First-principles data

evGW0+BSE predicts that cubic Cs2NaNF6 (space group Fm-3m) has a lowest direct exciton binding energy of 2.434 eV, a lowest bright exciton energy of 4.154 eV and a BSE refractive index at 589 nm of 1.754.